Computed values

crystal; method; result
P-doped SiC (1.2×10¹⁶ cm⁻³) under +0.44% strain; VASP (PBEsol); "impurity binding energy 44.0 meV; r.m.s. radius 2.98 nm; freeze-out temperature T_f 115 K"
GaP containing 1×10¹³ Mg atoms/cm³ and strained by +0.42%; VASP (r2SCAN); "impurity binding energy 46.4 meV; r.m.s. radius 2.44 nm"
InP with 1×10¹³ cm⁻³ Mg at +0.6% strain; VASP (r2SCAN); "impurity binding energy 31.6 meV; r.m.s. radius 3.12 nm; freeze-out temperature T_f 38.4 K"
Si with 5×10¹⁶ cm⁻³ Ga at +0.27% strain; effective-mass theory with HSE06 parameters and dopant level; "impurity binding energy 47.0 meV; r.m.s. radius 2.38 nm"